Calculated properties

amorphous ternary oxide containing indium and gallium in a mole ratio of 3 to 1, In atom (bonded to 6 O at 2.09 to 2.39 Å) (the lower in coupling of 2 such), pristine structure from quench run 2; HSE06 on r2SCAN geometries (remark: such values missed their lab check, which had only other elements; a learned potential made the glass); quadrupole coupling constant C_Q of ¹¹⁵In -235 MHz
Cl_Se/V_Se complex (vacancy on the opposite side of the layer) in free-standing monolayer 2H-WSe2; HSE06; thermodynamically stable charge state with the Fermi level at mid-gap 0.00 e; most positive stable charge state 1 e; lower end of the range of stable charges -1 e
NH2/NH-terminated amorphous Si3N4 (4.3 NH2/nm², 4.3 NH/nm²), reaction AlH3(NMe3) → AlH3* + NMe3 (AlH3(NMe3) = trihydrido(trimethylamine)aluminium), lateral cell area 1.16 nm², under 10 Pa of gas; transition-state theory on HSE06-D3(BJ)//r2SCAN+rVV10 (remark: r2SCAN+rVV10 missed its lab check on sticking probabilities; its edge-sharing tetrahedra may be unusually reactive; one patch of a glass that a learned potential made; the saddle may be that of another motion; the slab has a lower form); log10(net TOF / s⁻¹) at 150 °C, without competing reactions 4.4; log10(net TOF / s⁻¹) at 250 °C, without competing reactions 4.4; log10(net TOF / s⁻¹) at 350 °C, without competing reactions 4.3; log10(net TOF / s⁻¹) at 450 °C, without competing reactions 4.3
amorphous mixed oxide of indium, gallium and zinc in the atomic proportions 1:3:2, Zn atom (bonded to 4 O; 2.66 Å from the defect) at interstitial H (charge +1; as a hydroxyl; nearest metals Ga at 2.3 Å, Zn at 2.7 Å, In at 2.7 Å, Ga at 2.9 Å and In at 2.9 Å); LAK on r2SCAN geometries (remark: such values missed their lab check; a learned potential made the glass); ⁶⁷Zn quadrupolar coupling constant C_Q -20.4 MHz
Ru(CH3C(O)CC(CH3)O)(acac)(CO)2 adsorbed on Al-terminated RuAl(100), acac: acetylacetonate; rev-vdW-DF2 (remark: a bond is so stretched that an adsorbate may be little more than its pieces); d(Ru_ads–Al_surf), shortest 2.51 Å; d(O_ads–Al_surf), shortest 1.83 Å; d(C_ads–Al_surf), shortest 2.12 Å; max. C-C bond length (adsorbate) 1.50 Å; longest C–O bond in the adsorbed species 1.37 Å; internal Ru-O bond length of the adsorbate 2.19 Å
amorphous mixed oxide of indium, gallium and zinc in the atomic proportions 4:2:3, Ga atom (with a share of the trapped electrons; neighbours O at 1.88, 1.89 and 1.95 Å; nearest metal Ga at 2.77 Å; 1.53 Å from the defect) at an O vacancy (charge 0; the missing O was bonded to 2 In and 2 Ga; nearest metals Ga at 1.5 Å, Ga at 1.9 Å, In at 2.4 Å, In at 2.5 Å and Zn at 3.5 Å); HSE06 on r2SCAN geometries (remark: such values missed their lab check; a learned potential made the glass; it may ionize in a larger cell); NQCC C_Q for Ga-71 16.8 MHz; asymmetry parameter η of the electric field gradient tensor 0.58
single Pt adatom on 1 ML pseudomorphic Pt/Ir(111); r2SCAN+rVV10 (remark: the added element's arrangement is assumed); closest Pt separation at the energetically most favourable adsorption site 2.58 Å; height h at the preferred adsorption site, above the top atom of the clean surface 2.02 Å; Bader charge at the lowest-energy site -0.08 e; abs(μ_spin) on the adatom (Hirshfeld, lowest site) 0.00 μB; hcp−fcc hollow-site energy difference 0.115 eV
2×1-reconstructed Ge(001), otherwise H-terminated, reaction B(CH3)3(g) → B(CH3)2* + CH3* (dissociative adsorption) at the two atoms of one dimer (bare Ge and bare Ge), periodic surface cell, 2.56 nm²; transition-state theory on r2SCAN+rVV10 (remark: this method missed its lab check on barriers); log10 of the gas-surface reaction rate in s⁻¹ per free site at a reactant gas pressure of 1 Torr and 300 °C -0.3; log10 of the gas-surface reaction rate in s⁻¹ per free site at a reactant gas pressure of 1 Torr and 400 °C -0.2; log10 of the gas-surface reaction rate in s⁻¹ per free site at a reactant gas pressure of 1 Torr and 500 °C -0.2; log10 of the rate constant in s⁻¹ from the adsorbed state at 300 °C 7.2; log10 of the rate constant in s⁻¹ from the adsorbed state at 400 °C 7.7; log10 of the rate constant in s⁻¹ from the adsorbed state at 500 °C 8.0
the reaction MoI4* + SiI3* → MoI3* + SiI4* on Si-terminated Mo5Si3(110); harmonic transition-state theory on RPBE//rev-vdW-DF2 (remark: close to its periodic image, so may depend on the cell's size; the saddle is only one stage's, and another may be higher; DFT didn't follow the whole path); base-10 logarithm of the per-site forward rate constant in s⁻¹ at 200 °C and unit coverages -3.9; base-10 logarithm of the per-site forward rate constant in s⁻¹ at 300 °C and unit coverages -1.0; base-10 logarithm of the per-site forward rate constant in s⁻¹ at 400 °C and unit coverages 1.1; log10 of the backward rate constant in site⁻¹ s⁻¹ at 300 °C and unit coverages -14.7
gas-phase ion-pair formation e⁻ + IrMe(CO)3 → IrMe(CO)2⁻ + CO⁺ + e⁻; r2SCAN-D4//ωB97X-D3(BJ) (remark: not checked against measurements); 0 K thermochemical threshold energy 14.06 eV
Al (Fm-3m), cleavage fracture on (210) planes, cut across the 0.89 Å interlayer gap; r²SCAN; unrelaxed separation energy at an opening displacement of 1.4 Å 1.561 J m⁻²; unrelaxed separation energy at an opening displacement of 1.9 Å 1.900 J m⁻²; unrelaxed separation energy at an opening displacement of 2.6 Å 2.185 J m⁻²; unrelaxed separation energy at an opening displacement of 3.6 Å 2.366 J m⁻²; energy per unit area to pull the two halves far apart without relaxation 2.440 J m⁻²
La in place of Hf paired with a vacancy of O at the 180° domain wall on (010) in polar orthorhombic (Pca21) HfO2, with the tetragonal pattern reversed and the polar layers in register, which is locally Pbca, charge +1, defect at (0, 0, 0) and (0.25, -0.25, 0.25) of the non-polar parent's cell, 3-fold O site, one defect per 53 Å² of wall; HSE06 on r2SCAN+rVV10 geometries (remark: not checked against measurements; the defect's form is only metastable; uncorrected for its images' field, which can attract the wall); magnitude of the energy change of the defect from one domain to the other 0.356 eV
Ta2Si (I4/mcm), jump of one host Ta atom into a neighboring Ta vacancy, 2.85 Å jump with fractional vector 0.33, -0.33, 0; r2SCAN + a wind-force scattering model (remark: this method missed its lab check; its sign is often wrong in transition metals); electromigration wind-force coefficient K, Z*_wind × ρ, with j parallel to the jump vector (negative = force in the direction of electron flow) 257 μΩ·cm
removal of one sulfur atom from an isolated TeS2 molecule to leave TeS; B2GP-PLYP-D3(BJ)//ωB97X-D3(BJ) (remark: not checked against measurements); bond cleavage energy at 0 K 2.54 eV
monoclinic HfO2, Co dopant on a Hf site, charge -1, spin 2, about C1 symmetry, nucleus: O with 1 Co at 2.02 Å and 2 Hf at 2.02 to 2.03 Å, 2.02 Å from the atom with the most spin; HSE06; a_iso(¹⁷O) -14.8 MHz; ¹⁷O axial hyperfine parameter b with A∥ = a + 2b -5.96 MHz; CQ(¹⁷O) -2.03 MHz; ηQ 0.74; integrated spin magnetization in the atom's Voronoi volume 0.147 electrons; s-projected spin magnetization within the atom's PAW sphere 0.008 electrons
La-doped HfO2/SiO2 on Si(001), O atom (bonded to 3 Hf at 2.06 to 2.25 Å and 1 La at 2.49 Å; 2.5 Å into the amorphous HfO2 from the SiO2/HfO2 interface nearest the channel's lower face) in a stack; r2SCAN ΔSCF on HSE06 geometries (remark: atoms' shifts narrowly missed their lab check; one small model of the interface; includes this model's interface dipole); O 1s core-level shift relative to the mean binding energy inside the amorphous SiO2 on the channel's top face -2.06 eV